First-principles data

formula  symmetry  system  functional  result  measured
Bi₂GeTe₄  R3̄m  -0.5% uniaxial strain parallel to [0001]  r2SCAN+rVV10  lattice parameter a 4.338 angstrom; cell length c 41.77 angstrom; calculated density 7.328 g cm⁻³; mean nearest-neighbor separation 3.027 angstrom; smallest first-neighbour distance of bismuth 3.049 angstrom; distance from bismuth to the furthest atom in its first coordination sphere 3.258 angstrom  unstrained Bi2GeTe4 (trigonal, R-3m): a = 4.318, c = 41.259 Å (XRD), density 7.512 g/cm³ (calculated from X-ray cell)
Ga3NAs2  I-4m2  -  DFT-r2SCAN  lattice parameter a 3.754 angstrom; cell length c 15.68 angstrom; calculated density 5.607 g cm⁻³; mean nearest-neighbor separation 2.247 angstrom; smallest first-neighbour distance of gallium 2.106 angstrom  -